At the DFT (LDA) level, Na2RuO2Cl4 (space group I4/mmm) shows a volume per atom of 18 Å³ per atom.